First-principles data

* K$_{2}$AgNp$_{2}$Se$_{6}$ (P$\bar{1}$, triclinic): r²SCAN+rVV10 absolute value of the spin moment μ$_{S}$ at the Np site (SOC included) 2.79 μB
* BaCaAu$_{2}$Ge$_{2}$ (P$\bar{3}$m1, trigonal): DFT-r2SCAN minimum Au–Ge interatomic distance 2.66 Å, minimum Ca–Au interatomic distance 3.06 Å, minimum Ba–Ge interatomic distance 3.54 Å
* C$_{7}$H$_{5}$BrN$_{2}$ (P2$_{1}$/c, monoclinic): r²SCAN+rVV10 shifted to the HSE06 gap zero-frequency electronic refractive index 1.89, electronic contribution to the dielectric constant 3.57, refractive index at a wavelength of 589 nm 1.96, long-wavelength refractive-index anisotropy 0.538, birefringence at 589 nm 0.629, Abbe number (ν$_{d}$) 17
* Sr$_{2}$AlV$_{11}$O$_{22}$ (Amm2, orthorhombic): r²SCAN+U mean atomic volume 10.6 Å³ per atom
* Zn$_{3}$GaAl (C2/m, monoclinic): DFT-r2SCAN maximum ρλ over the transport axes 12.8 ×10⁻¹⁶ Ω m²
* V$_{3}$CrPt$_{12}$ (P4/mmm, tetragonal): DFT-r2SCAN magnetic moment per atom 0.43 Bohr magnetons per atom
* Mg$_{5}$In$_{4}$Sn$_{2}$ (Pbam, orthorhombic): DFT-r2SCAN In 5s projected DOS at the Fermi level (states/eV per In atom) 0.11, In 5p projected DOS at the Fermi level (states/eV per In atom) 0.42, Sn 5s projected DOS at the Fermi level (states/eV per Sn atom) 0.070, Sn 5p projected DOS at the Fermi level (states/eV per Sn atom) 0.49
* Pd$_{5}$AuSn$_{4}$ (Immm, orthorhombic): DFT-r2SCAN avg. Bader charge (Pd) -0.46 e, avg. Bader charge (Au) -0.57 e, avg. Bader charge (Sn) 0.71 e